At the DD-PBE0 on r2SCAN geometries level, an excess Ge atom in non-crystalline Si2N2O (q = +2, EF = Eg/2 above the VBM, average of the lowest-energy sites of all cells) (remark: not checked against measurements; a learned potential made the glass; the guest binds to a flaw of the glass in some cells) shows a solution energy relative to an isolated Ge atom of -0.81 eV.